Formula; System; Theory; Remark; E_bind (> 0 if bound) relative to interstitial H 5.8 Å into amorphous InGaZnO₄, EF at VBM (a-InGaZnO₄) [eV]; Hydrogen binding energy with respect to interstitial H 5.8 Å into amorphous InGaZnO₄ (positive = bound), Fermi level in the middle of the amorphous InGaZnO₄ band gap [eV]; Binding energy (positive if bound) relative to interstitial H 5.8 Å into the amorphous InGaZnO₄, Fermi level at the CBM of amorphous InGaZnO₄ [eV]
Sn_Ga-H complex near the a-HfO₂/a-InGaZnO₄ interface; 2.9 Å into the amorphous InGaZnO4 from interface 1; r²SCAN; "one site in one model; not checked against measurements"; -0.31; -0.31; -0.31